DFT results

At the PBE0-D3(BJ)//ωB97X-D3(BJ) level, gaseous YMe2(OH) (name: hydroxodimethylyttrium) (remark: not checked against measurements) shows an IE_v of 8.07 eV, an IE_ad of 7.60 eV, an E(neutral) − E(anion) with both at the neutral equilibrium geometry of 0.50 eV, an adiabatic electron affinity Eea of 0.70 eV and a VDE (anion) of 0.78 eV.

At the PBE0-D3(BJ)//ωB97X-D3(BJ) level, gaseous PbCl3 (name: lead trichloride) (remark: not checked against measurements) shows an IE_v of 10.04 eV, an IE_ad of 9.28 eV, an E(neutral) − E(anion) with both at the neutral equilibrium geometry of 4.08 eV, an adiabatic electron affinity Eea of 4.66 eV and a VDE (anion) of 4.94 eV.